First-principles data

## Ba₃Mg₂Au₄In₂ (P3̄m1)
DFT-r2SCAN results
width of hyperbolic range: 0.00 eV
mean interband ε2 from 800 to 2500 nm: 30

## ordered LaAu₂Sn₁.₅Ge₀.₅ (P4̄m2)
DFT-r2SCAN results
width of hyperbolic range: 0.00 eV
mean interband ε2 from 800 to 2500 nm: 33

## Ca₂Mg₆Zn₃ (P6̄2m)
DFT-r2SCAN results
width of hyperbolic range: 0.00 eV
mean interband ε2 from 800 to 2500 nm: 45

## YbCoGe₂ (Cmcm)
DFT-r2SCAN results
width of hyperbolic range: 0.00 eV
mean interband ε2 from 800 to 2500 nm: 32

## FeNi₃ (Cmmm)
DFT-r2SCAN results
width of hyperbolic range: 0.00 eV
mean interband ε2 from 800 to 2500 nm: 27

## CaLa2Cu2 (P4/mbm)
DFT-r2SCAN results
width of hyperbolic range: 0.00 eV
mean interband ε2 from 800 to 2500 nm: 40

## Ag5PdSe5 (C2/m)
DFT-r2SCAN results
width of hyperbolic range: 0.00 eV
mean interband ε2 from 800 to 2500 nm: 21

## Th7Os3 (P63mc)
DFT-r2SCAN results
width of hyperbolic range: 0.00 eV
mean interband ε2 from 800 to 2500 nm: 74

## La₂RuAuC (P4/mmm)
DFT-r2SCAN results
width of hyperbolic range: 0.00 eV
mean interband ε2 from 800 to 2500 nm: 20

## LaPd2Sn2 (C2/m)
DFT-r2SCAN results
width of hyperbolic range: 0.00 eV
mean interband ε2 from 800 to 2500 nm: 24

## La₃Ni₇Cu₂ (R3̄m)
DFT-r2SCAN results
width of hyperbolic range: 0.00 eV
mean interband ε2 from 800 to 2500 nm: 44

## Mg₂Ag₉Al₄ (P3̄m1)
DFT-r2SCAN results
width of hyperbolic range: 0.00 eV
mean interband ε2 from 800 to 2500 nm: 18

## BaRhPd₂Ga₄ (R3̄m)
DFT-r2SCAN results
width of hyperbolic range: 0.00 eV
mean interband ε2 from 800 to 2500 nm: 26

## Ca₈Al (I4/mmm)
DFT-r2SCAN results
width of hyperbolic range: 0.00 eV
mean interband ε2 from 800 to 2500 nm: 35

## Ta4W3Cr (P4/mmm)
DFT-r2SCAN results
width of hyperbolic range: 0.00 eV
mean interband ε2 from 800 to 2500 nm: 27

## ScNi5B2 (Immm)
DFT-r2SCAN results
width of hyperbolic range: 0.00 eV
mean interband ε2 from 800 to 2500 nm: 47

## Hf₄Au₂CN (P3̄m1)
DFT-r2SCAN results
width of hyperbolic range: 0.00 eV
mean interband ε2 from 800 to 2500 nm: 34

## CuAl (C2/m)
DFT-r2SCAN results
width of hyperbolic range: 0.00 eV
mean interband ε2 from 800 to 2500 nm: 37

## TlInBi (P-6m2)
r²SCAN+rVV10 results
width of hyperbolic range: 0.00 eV
mean interband ε2 from 800 to 2500 nm: 61

## La₃CoZn (C2/m)
DFT-r2SCAN results
width of hyperbolic range: 0.00 eV
mean interband ε2 from 800 to 2500 nm: 49

## LaNiAl₄ (Cmcm)
DFT-r2SCAN results
width of hyperbolic range: 0.00 eV
mean interband ε2 from 800 to 2500 nm: 39

## Zn (R3̄m)
DFT-r2SCAN results
width of hyperbolic range: 0.00 eV
mean interband ε2 from 800 to 2500 nm: 7.9

## Ta₂Ni₇ (C2/m)
DFT-r2SCAN results
width of hyperbolic range: 0.00 eV
mean interband ε2 from 800 to 2500 nm: 62

## SrCu4Zn8 (I4/mmm)
DFT-r2SCAN results
width of hyperbolic range: 0.00 eV
mean interband ε2 from 800 to 2500 nm: 57